{"formula": "monoclinic hafnia", "case": "Liᵢ–Mg_Hf center, charge 0, spin 1/2, about C1 symmetry, nucleus: O with 3 Hf at 2.03 to 2.15 Å, 2.83 Å from the atom with the most spin", "xc": "r²SCAN on HSE06 geometries", "remark": "this charge is never the stable one", "quadrupole coupling eQVzz/h of ¹⁷O [MHz]": -1.07, "net spin on the atom (in its Voronoi cell) [electrons]": 0.050}
{"formula": "magnesia", "case": "Sc_Mg–Li_Mg center, charge +1, spin 1/2, about Cs symmetry, nucleus: O with 1 Sc at 2.06 Å, 4 Mg at 2.09 to 2.14 Å and 1 Li at 2.22 Å, 3.01 Å from the atom with the most spin, mean of 2 alike", "xc": "r²SCAN on HSE06 geometries", "remark": "HSE06, which gave the structure, may spread the hole too far", "quadrupole coupling eQVzz/h of ¹⁷O [MHz]": -0.80, "net spin on the atom (in its Voronoi cell) [electrons]": 0.019}
{"formula": "monoclinic zirconium dioxide", "case": "Ti_Zr–Ca_Zr center, charge -1, spin 1/2, about C1 symmetry, nucleus: O with 3 Zr at 2.05 to 2.18 Å, 2.76 Å from the atom with the most spin", "xc": "r²SCAN on HSE06 geometries", "remark": "this charge is never the stable one", "quadrupole coupling eQVzz/h of ¹⁷O [MHz]": -0.50, "net spin on the atom (in its Voronoi cell) [electrons]": 0.021}
{"formula": "α-quartz silicon dioxide", "case": "Va_Si–S_O center, charge -1, spin 1/2, about C1 symmetry, nucleus: O with 2 Si at 1.60 to 1.83 Å, 2.77 Å from the atom with the most spin", "xc": "r²SCAN on HSE06 geometries", "remark": "this charge is never the stable one", "quadrupole coupling eQVzz/h of ¹⁷O [MHz]": -6.25, "net spin on the atom (in its Voronoi cell) [electrons]": 0.015}
{"formula": "β-Ga2O3", "sg": "C2/m", "case": "Zr on Ga's site next to interstitial O, charge 0, spin 1/2, on the Ga site with 6 O at a mean 2.00 Å, about C1 symmetry, nucleus: O with 3 Ga at 1.81 to 1.97 Å, 4.41 Å from the atom with the most spin", "xc": "r²SCAN on HSE06 geometries", "remark": "this charge is never the stable one", "quadrupole coupling eQVzz/h of ¹⁷O [MHz]": 6.31, "net spin on the atom (in its Voronoi cell) [electrons]": 0.031}
{"formula": "rutile germania", "sg": "P4₂/mnm", "case": "vanadium incorporated on the germanium sublattice, charge -1, spin 1, about D2h symmetry, nucleus: O with 3 Ge at 1.86 to 1.93 Å, 3.46 Å from the atom with the most spin, mean of 4 alike", "xc": "r²SCAN on HSE06 geometries", "quadrupole coupling eQVzz/h of ¹⁷O [MHz]": 7.78, "net spin on the atom (in its Voronoi cell) [electrons]": 0.003}
{"formula": "α-aluminum oxide", "case": "Hf_Al–Ca_Al center, charge +2, spin 1, about C1 symmetry, nucleus: O with 4 Al at 1.87 to 2.20 Å and 1 O at 2.14 Å, with the most spin", "xc": "r²SCAN on HSE06 geometries", "quadrupole coupling eQVzz/h of ¹⁷O [MHz]": -7.82, "net spin on the atom (in its Voronoi cell) [electrons]": 0.472}
{"formula": "A-type lanthana", "case": "Zr_La center, charge 0, spin 1/2, about Cs symmetry, nucleus: O with 1 Zr at 2.17 Å and 3 La at 2.47 to 2.59 Å, 2.17 Å from the atom with the most spin", "xc": "r²SCAN on HSE06 geometries", "remark": "this charge is never the stable one", "quadrupole coupling eQVzz/h of ¹⁷O [MHz]": -0.65, "net spin on the atom (in its Voronoi cell) [electrons]": 0.018}
{"formula": "hafnium orthosilicate", "sg": "I4₁/amd", "case": "Hᵢ–P_Si center, charge -1, spin 1/2, about C1 symmetry, nucleus: O with 1 P at 1.73 Å and 2 Hf at 2.09 to 2.12 Å, 1.73 Å from the atom with the most spin", "xc": "r²SCAN on HSE06 geometries", "remark": "this charge is never the stable one; the sign means little, as η is near 1", "quadrupole coupling eQVzz/h of ¹⁷O [MHz]": -3.62}
{"formula": "C-type yttria", "case": "Ca_Y center, charge 0, spin 1/2, on the Y site with 6 O at a mean 2.28 Å, about C1 symmetry, nucleus: O with 4 Y at 2.25 to 2.33 Å, 2.84 Å from the atom with the most spin", "xc": "HSE06 hybrid DFT", "remark": "a lower, rearranged state exists; the sign means little, as η is near 1", "quadrupole coupling eQVzz/h of ¹⁷O [MHz]": 0.84, "field-gradient asymmetry η": 0.90}
{"formula": "tetragonal rutile stannic oxide", "case": "Zn_Sn–N_O center, charge -2, spin 1/2, about C2v symmetry, nucleus: O with 2 Sn at 1.98 to 2.00 Å and 1 Zn at 2.14 Å, 2.95 Å from the atom with the most spin, mean of 4 alike", "xc": "r²SCAN on HSE06 geometries", "remark": "the sign means little, as η is near 1", "quadrupole coupling eQVzz/h of ¹⁷O [MHz]": 5.61}
{"formula": "zirconium orthosilicate", "sg": "I4₁/amd", "case": "Va_O–F_O center, charge 0, spin 1/2, about Cs symmetry, nucleus: O with 1 Si at 1.68 Å and 2 Zr at 2.13 to 2.27 Å, 1.68 Å from the atom with the most spin, mean of 2 alike", "xc": "r²SCAN on HSE06 geometries", "remark": "this charge is never the stable one", "quadrupole coupling eQVzz/h of ¹⁷O [MHz]": -3.04, "net spin on the atom (in its Voronoi cell) [electrons]": 0.018}